PBEsol gives CuAg₃Sb₄S₈ [No. 6] a formation energy referenced to the Pnma phases of CuSbS₂ and AgSbS₂ of 2.545 meV atom⁻¹. HSE12 predicts that the (001) surface of RhPt3In [Cmcm] (3.9 Å film) has a density of states N(E) averaged over approximately E_F ± 0.2 eV of 0.576 states/eV per atom. r2SCAN gives the (010) surface of Mg5Rh6Te [Cmmm] (6.6 Å film) a specific surface energy of 1.75 J/m^2. mBEEF predicts that PdAu₂Zn₆ [No. 12] has a density of states N(E) averaged over approximately E_F ± 0.2 eV of 0.195 states/eV per atom. rVV10 gives sulfur-site iodine (IS) in TiPt₂SSe₅ [No. 156] (1 out of 4) an energy of substitution of 0.51 eV. HSE06 gives Y₂NiAs₂ [No. 194] (remark: doubtful: it includes the strain energy of another functional's geometry) an enthalpy of formation of -1.47 eV atom⁻¹. HSE06 predicts that the (101) surface of NiFe [I41/amd] (12.5 Å film) has a WF of 3.97 eV. PET-MAD-S 1.6 (machine-learned potential) predicts that the neutral tantalum vacancy (VTa) (next to 8 Mo) in TaMo [No. 99] (24-atom supercell, Ta-rich conditions) has a defect formation enthalpy ΔH_f of 4.76 eV. PBEsol gives a neutral Fe vacancy in FeCo4Al5 [P4/mmm] (40-atom cell, from the pure elements) a defect formation enthalpy ΔH_f of 0.96 eV. PBEsol+DMFT predicts that IrPd [No. 70] has a largest persistent d-electron local moment in the paramagnet of 0.039 μB, a largest instantaneous d-shell magnetic moment of 0.814 μB and an effective mass enhancement of 1.034. LDA gives magnesium-site manganese (MnMg) (next to 12 Mg) in Mg₇Au [No. 225] (1 out of 56) (remark: doubtful) a density of states N(E) averaged over approximately E_F ± 0.4 eV of 0.492 states/eV per atom and a net μ_spin per cell of 1.854 μB. r2SCAN+rVV10 predicts that MoBrCl₃ [No. 12] has an enthalpy of formation of -1.08 eV atom⁻¹. r2SCAN+D3(BJ)-ATM predicts that the (101̄0) face of Mg₃Y₃Cu₂Ga [No. 189] (19.3 Å thick layer) has a WF of 3.19 eV. PBEsol predicts that YAgZrS₄ [No. 74] has a threshold energy for strong absorption (10 per micrometer) of 2.004 eV, an optical reflectivity at a wavelength of 589 nm of 39.41 %, a n(589 nm) of 4.218, an extinction coefficient at 589 nm of 0.789, a n(193 nm) of 2.035 and an extinction coefficient at 193 nm of 1.781. LDA gives the neutral oxygen vacancy (VO) (site 1 of 4) in Cu₂ZnO₄ [No. 160] (28-atom simulation cell, with respect to the elemental phases) (remark: doubtful: it includes the strain energy of another functional's geometry) a defect formation enthalpy ΔH_f of 0.83 eV. PBEsol predicts that Ge substituting for P (site 5 of 8) in In7GaP8 [Cm] (1 in 16) has a theoretical widest band gap in the vicinity of the Fermi level of 0.260 eV and a theoretical gap between the highest occupied and lowest unoccupied levels of 0.000 eV.